| Compound | Symmetry | Case | Theory | Remark | Result |
|---|---|---|---|---|---|
| amorphous Ga-Zn-O with Ga:Zn = 5:1 | - | O atom (bonded to 3 Ga; 2.92 Å from the defect) at an O vacancy holding one H (charge +1; as H on metal; the missing O was bonded to 2 Ga and 1 Zn; nearest metals Ga at 1.6 Å, Zn at 2.3 Å, Ga at 2.8 Å, Ga at 2.8 Å and Ga at 3.2 Å) | r2SCAN | not checked against measurements; a learned potential made the glass; without the cell's charged background, about 0.2 eV higher per unit of positive charge; with the core hole its sign may differ | initial-state contribution to the O 1s binding energy shift from the average over O atoms in the defect-free film 0.63 eV; initial-state oxygen 1s core-electron binding energy minus that of the same atom without the defect 0.12 eV |
| RuAl | Pm-3m | germanium atoms randomly occupying aluminum lattice sites, Al-site fraction 50%, overall site fraction 25.0/100, no phonons, direction-averaged | LDA + Kubo-Greenwood on PBEsol geometries | the extrapolation to zero broadening is over 20% unsure | ρ_0 8.3 uOhm cm; specific residual resistivity of the defects ρ_0/c 0.33 μΩ cm per % of sites |
| bare C-type (bixbyite) In2O3(111) | - | etch step *InF2 + HF(g) → *InF2-F + H (on 1 O), where F is shared with In and In (HF splitting its H-F bond; once the site has reacted with 2 HF), 1.78 nm² surface cell | r2SCAN+rVV10 | - | r(In–F) (newly formed bond, product) 2.42 Å |
| bare Ir(111) | - | ordered monolayer of the carboxylic acid C7H5F9O2 (R-COOH → RCOO* + ½ H2, R = 1H,1H,2H,2H-perfluorohexyl), 2.62 molecules per nm², 1 per cell | rev-vdW-DF2 | this kind of calculation missed its lab check; such tilts were far too large | chain tilt θ_t away from the perpendicular to the surface 60 deg |
| perovskite SrZrO3 supercell of 8 formula units with 2 Sr replaced by Y and another 1 Sr removed | - | minimum-energy configuration among those sampled, fully optimized, Pm symmetry, a ≤ b ≤ c in pseudocubic notation, monodomain, clamped-cell response at 0 K | PBEsol | not checked against measurements; the cell is polar, so this may be a frozen ferroelectric's response | large-signal permittivity along a over ±1 MV/cm 33.8; P_ind at 1 MV/cm along the less polarizable of +a and −a 2.86 μC/cm²; energy-storage density W at E = 1 MV/cm (E ∥ a, stiffer sense) 1.42 J/cm³; field-induced polarization along a at 1 MV/cm (softer sense) 2.94 μC/cm²; capacitive energy density at an a-axis electric field of 1 MV/cm with the softer polarity 1.48 J/cm³ |
| BCl3 adsorbed on Rh(100) | - | - | detailed balance with unit sticking on optB88-vdW//rev-vdW-DF2 | the same calculation in rev-vdW-DF2 missed its lab check on binding energies | log₁₀ of the desorption rate coefficient in s⁻¹ at 200 °C 0.4; log₁₀ of the desorption rate coefficient in s⁻¹ at 300 °C 3.1; log₁₀ of the desorption rate coefficient in s⁻¹ at 400 °C 5.0 |
| AlN | - | rhenium substituting for aluminum (ReAl), net magnetization 0 μB (q = +4), 1 μB (q = +3) | HISS | an unsure charge correction; such values missed their lab check | E_em^vert (e⁻ capture, initial q = +4) 5.43 eV; vertical optical transition energy for hole ionization at q = +4 1.19 eV |
| Zn_3 cluster on uncovered β-Si3N4(0001) | - | minimum-energy piled-up or vertical arrangement | r2SCAN+rVV10 | the surface is metastable, as it has a lower form | min. d(Zn–Zn), intracluster 2.42 Å; closest contact with a surface N atom 2.00 Å; sum of the Bader charges of the cluster atoms 1.50 e; net Hirshfeld spin moment of the cluster 0.0 μB; cluster adhesion energy referenced to the unrelaxed gas-phase cluster in its supported shape (positive means bound) 4.37 eV |
| gas-phase reaction Ru(C2H5)Cp(CO)2 + SiCl(OSiH3)3 → RuCpCl(CO)2 + Si(OSiH3)3(CH2CH3) | - | second reactant: a molecular model of a chloride; surface modeled: silica | transition-state theory with Eckart tunneling on PBE0-D3(BJ)//ωB97X-D3(BJ) | not checked against measurements | log10 k at 100 °C (high-pressure limit, k in cm³ molecule⁻¹ s⁻¹) -40.5; log10 k at 200 °C (high-pressure limit, k in cm³ molecule⁻¹ s⁻¹) -35.6; log10 k at 300 °C (high-pressure limit, k in cm³ molecule⁻¹ s⁻¹) -32.4; log10 k at 400 °C (high-pressure limit, k in cm³ molecule⁻¹ s⁻¹) -30.1 |
| baddeleyite (ZrO2) | - | platinum substituting for zirconium (PtZr), charge +2, spin 1, about C1 symmetry, nucleus: O with 1 Pt at 1.95 Å and 3 Zr at 2.27 to 2.65 Å, 3.02 Å from the atom with the most spin | HSE06 | a lower, rearranged state exists | smallest-magnitude principal value of the ¹⁷O hyperfine tensor 9.42 MHz; intermediate-magnitude principal value of the ¹⁷O hyperfine tensor 9.87 MHz; oxygen-17 hyperfine interaction tensor eigenvalue farthest from zero -55.9 MHz; core-polarization contribution to the ¹⁷O isotropic hyperfine coupling constant 19.0 MHz |
| GaN(0001), with OH on three in four of the top Ga atoms and H2O on the rest | - | reaction O-H* + AlMe3 → O-AlMe2* + CH4 (first ligand exchange), 1.05 nm² surface cell | r2SCAN+rVV10 | the polar slab has an unscreened field | ΔE_ZPE of the TS with respect to the separated reactants -0.01 eV; zero-point energy correction to the reaction energy from the separated reactants to the separated products 0.07 eV |
| the gas-phase protolysis B(CH3)3 + HBr → BBr(CH3)2 + CH4 | - | - | PBE0-D3(BJ)//ωB97X-D3(BJ) | - | ΔH_r(T = 298 K) -88.9 kJ mol⁻¹ |